Computed values

compound; symmetry; system; method; remark; result
Ga2AlN3; Cmc21; -; the Bethe-Salpeter equation for an X-ray absorption spectrum (on r2SCAN's bands); -; σ_abs at the first N K-edge XAS peak (BSE) 3.13 Mb
LiMnP₂O₇; P2₁, No. 4; -; r2SCAN+U; -; "largest atomic magnetic moment 3.36 μB; μ_0M_s 0.36 T; energy advantage of parallel spin alignment over the best alternative arrangement 2 meV per magnetic atom"
Al₆WO₁₂; R3̄, No. 148; -; r²SCAN; -; enthalpy of formation -2.96 eV atom⁻¹
NdBi₂O₄Cl; P4/mmm, No. 123; -; r²SCAN; -; enthalpy of formation -2.17 eV atom⁻¹
In₅PbSb₃Te; P1, No. 1; temperature: 300; Boltzmann equation in the hybrid HSE06; "without scattering by electrons; metallic, and in good metals electrons carry most of the heat; the lattice part leaves out scattering by electrons, so may be too high"; "average lattice thermal conductivity at 300 K from the Boltzmann transport equation (HSE06) 3.67 W/(m K); min. principal κ_L (300 K, BTE, HSE06) 3.61 W/(m K); κ_L,max/κ_L,min at 300 K (HSE06, BTE) 1.05"
Rb₂TcCl₆; Fm3̄m, No. 225; -; r2SCAN+rVV10; -; bulk modulus 19 GPa
Fe8Co2Si; C2/m; (20-1) surface; r²SCAN; -; surface energy 2.42 J m⁻²
MnNi₅; Cmmm, No. 65; -; r²SCAN; -; "crystal density 8.78 g/cc; signed distance to the hull of all other phases (positive above) 7 meV per atom; E_coh 4.53 eV atom⁻¹; DOS(E_F) 0.63 per eV per atom"